* electron-impact cracking of SeO(OH)2 gas to Se(OH)2⁺ + O + 2e⁻: CCSD(T)//ωB97X-D3(BJ) (remark: not checked against measurements) thermodynamic threshold energy at 0 K 12.96 eV
* dissociative electron attachment to gas-phase TeOF2 yielding F⁻ and TeOF: B2GP-PLYP-D3(BJ)//ωB97X-D3(BJ) (remark: not checked against measurements) thermodynamic threshold energy at 0 K 0.72 eV
* gas-phase dissociative ionization e⁻ + Ti(NMe2)2(OH) → Ti(NMe2)2⁺ + OH + 2 e⁻: PBE0-D3(BJ)//ωB97X-D3(BJ) (remark: not checked against measurements) thermodynamic threshold energy at 0 K 10.83 eV
* gas-phase dissociative electron attachment e⁻ + RuCp(allyl)(CO) → RuCp(CO)⁻ + allyl: PBE0-D3(BJ)//ωB97X-D3(BJ) (remark: not checked against measurements) thermodynamic threshold energy at 0 K 2.33 eV
* ion-pair production in the gas phase (e + GeH(GeH3) → GeH⁺ + GeH3⁻ + e): B2GP-PLYP-D3(BJ)//ωB97X-D3(BJ) (remark: not checked against measurements) thermodynamic threshold energy at 0 K 8.58 eV
* gas-phase dissociative ionization e⁻ + ZrCp(NMe2)2 → Zr(NMe2)2⁺ + Cp + 2 e⁻: r2SCAN-D4//ωB97X-D3(BJ) (remark: not checked against measurements) thermodynamic threshold energy at 0 K 9.68 eV
* the gas-phase dissociative electron attachment e⁻ + AsMe2(SMe) → AsMe2 + SMe⁻: CCSD(T)//ωB97X-D3(BJ) (remark: not checked against measurements) thermodynamic threshold energy at 0 K 0.81 eV
* the gas-phase dissociative ionization e⁻ + i-C3F7CN → (CF3)2CCN⁺ + F + 2 e⁻, parent molecule: heptafluoroisobutyronitrile: r2SCAN-D4//ωB97X-D3(BJ) thermodynamic threshold energy at 0 K 14.83 eV